{"compound": "ZrNbSb", "space_group": "I4/mmm", "system": "neutral Zr-on-Nb antisite, 30-atom cell", "method": "DFT-r2SCAN", "near-Fermi-level density of states (DOS, window half-width ≈ 0.4 eV) [states/eV per atom]": 0.500}
{"compound": "Ta2NbMo3Co15Pt3", "space_group": "P1, No. 1", "method": "DFT-PBEsol", "near-Fermi-level density of states (DOS, window half-width ≈ 0.4 eV) [states/eV per atom]": 0.842, "spin polarization near EF [%]": -8.96, "largest single-site spin moment (m_max) [μ_B]": 0.523, "mixing energy relative to TaMoCo5Pt and NbMoCo5Pt in the P1 structure [meV/atom]": 0.231}